DFT results

Compound; Symmetry; Case; Theory; Lowest Γ-point optical phonon frequency from a machine-learned potential (negative if imaginary) [1/cm]; Highest Γ-point phonon frequency without LO-TO splitting (machine-learning potential) [1/cm]; Phonon ω_min over cell-doubling q (ML potential, < 0 if imaginary) [1/cm]; Largest imaginary phonon frequency from a machine-learning potential (given as negative, 0 if none) [1/cm]; Highest phonon frequency from a machine-learned interatomic potential [1/cm]; Average vibrational frequency calculated with a machine-learned force field [1/cm]
cubic LiRuAl2; Fm-3m, No. 225; -; a learned potential, harmonic, on a structure that the potential relaxed and DFT didn't; 225; 456; 84; 0; 478; 269
tetragonal NaIr2Si2; I4/mmm, No. 139; -; a learned potential, harmonic, on a structure that the potential relaxed and DFT didn't; 140; 475; 59; 0; 475; 238
orthorhombic HfPdAu2; Pmmn, No. 59; element: Au; a learned potential, harmonic, on a structure that the potential relaxed and DFT didn't; 67; 177; 47; 0; 179; 117
cubic Rb2LiGaF6; Fm-3m, No. 225; -; a learned potential, harmonic, on a structure that the potential relaxed and DFT didn't; 115; 530; 58; 0; 530; 242
tetragonal PbLa2Se4; I-42d, No. 122; -; a learned potential, harmonic, on a structure that the potential relaxed and DFT didn't; 32; 177; 35; 0; 200; 112